Calculated properties

With LDA, we obtain for an indium atom occupying a germanium lattice site (In_Ge) in cristobalite-type GeO2 in P4_12_12 (substitution level 1/8) a total spin moment ms of the cell of 1 μB and a maximum atom-resolved spin moment of 0.283 μB.